Computed values

Calculations on CaLaIr (#156) (keeping the SrLaIr lattice) with r2SCAN (remark: without LO-TO splitting) yield a top zone-centre optical mode of 165 cm^-1. Calculations on cesium hydrosulfide (#11) (-0.5% isotropic strain within the (010) plane) with PBEsol yield an E$_{strain}$ of 0.087 meV atom⁻¹ and a direction-averaged in-plane stress σ$_{ip}$ (positive for tension) of -0.096 GPa. Calculations on Hg$_2$AsI$_2$ (#2) (at 8 GPa) with r2SCAN+D3(BJ) yield an average volume per atom of 27 Å^3/atom. Calculations on Zn$_4$AsPN$_6$ (#8) with HSE03 yield a theoretical direct gap E$_g$,dir of 3.746 eV.